Calculated properties

Al₂Ga₅P₇ (R3m), neutral P on the Ga site (site 4 of 5), 42 atoms per supercell, pure elements as reference by r²SCAN+D4 -> defect formation energy 3.19 eV
NiPtSi (100) surface (P4/nmm), 12.4 Å slab by LDA -> work function 5.19 eV